Calculated properties

HSE06 hybrid DFT gives LaYTl2S4 in P2/m (+2.4% biaxial strain in the (001) plane, other dimensions held) a computed energy band gap of 2.32 eV.